Simulation summary

formula; symmetry; case; theory; result
Zr6IrZn5; Cmmm; 193Ir Mössbauer spectrum; r2SCAN; "QS(Ir) 0.94 mm/s; V_zz(Ir) 5.28 ×10²¹ V/m²; EFG asymmetry (Ir) 0.99"
SrAu2Zn; No. 62; 197Au Mössbauer spectrum; r2SCAN; "QS(Au) -2.51 mm/s; V_zz(Au) -21.5 ×10²¹ V/m²; EFG asymmetry (Au) 0.80"
Ba2IrS; P21/m; 193Ir Mössbauer spectrum; r²SCAN+rVV10; "QS(Ir) 0.71 mm/s; V_zz(Ir) 4.06 ×10²¹ V/m²; EFG asymmetry (Ir) 0.90"
Zr6RuIr; No. 139; 193Ir Mössbauer spectrum; r2SCAN; "QS(Ir) -0.43 mm/s; V_zz(Ir) -2.81 ×10²¹ V/m²; EFG asymmetry (Ir) 0.00"
Sr2IrP; No. 11; 193Ir Mössbauer spectrum; r²SCAN+rVV10; "QS(Ir) -8.19 mm/s; V_zz(Ir) -53.0 ×10²¹ V/m²; EFG asymmetry (Ir) 0.10"
LaIrSn2; No. 71; 193Ir Mössbauer spectrum; r2SCAN; "QS(Ir) 2.57 mm/s; V_zz(Ir) 14.5 ×10²¹ V/m²; EFG asymmetry (Ir) 0.97"
AuRhSe4; P2/m; 197Au Mössbauer spectrum; r2SCAN; "QS(Au) 2.65 mm/s; V_zz(Au) 24.4 ×10²¹ V/m²; EFG asymmetry (Au) 0.35"
SrIrIn3Ga; No. 51; 193Ir Mössbauer spectrum; r2SCAN; QS(Ir) -0.26 mm/s
AuTeCl; No. 14; 197Au Mössbauer spectrum; r²SCAN+rVV10; "QS(Au) 2.02 mm/s; V_zz(Au) 18.9 ×10²¹ V/m²; EFG asymmetry (Au) 0.15"
ScAuAl2; No. 123; 197Au Mössbauer spectrum; r2SCAN; "QS(Au) 0.50 mm/s; V_zz(Au) 4.75 ×10²¹ V/m²; EFG asymmetry (Au) 0.00"
La2NiIrZn4; No. 38; 193Ir Mössbauer spectrum; r2SCAN; "QS(Ir) 6.26 mm/s; V_zz(Ir) 37.3 ×10²¹ V/m²; EFG asymmetry (Ir) 0.74"
LiAc2IrO6; No. 14; 193Ir Mössbauer spectrum; r2SCAN; "QS(Ir) 3.80 mm/s; V_zz(Ir) 21.8 ×10²¹ V/m²; EFG asymmetry (Ir) 0.92"
Cs6AuH5; C2/m; 197Au Mössbauer spectrum; r²SCAN+rVV10; "QS(Au) -0.07 mm/s; V_zz(Au) -0.66 ×10²¹ V/m²; EFG asymmetry (Au) 0.66"
Y2IrPtGa4; Amm2; 193Ir Mössbauer spectrum; r2SCAN; "QS(Ir) 1.75 mm/s; V_zz(Ir) 11.1 ×10²¹ V/m²; EFG asymmetry (Ir) 0.35"
Zr3IrPtAuZn3; No. 174; 193Ir Mössbauer spectrum; r2SCAN; "QS(Ir) 6.09 mm/s; V_zz(Ir) 39.5 ×10²¹ V/m²; EFG asymmetry (Ir) 0.00"
BaAuPuS3; No. 63; 197Au Mössbauer spectrum; r2SCAN; "QS(Au) -1.78 mm/s; V_zz(Au) -15.6 ×10²¹ V/m²; EFG asymmetry (Au) 0.68"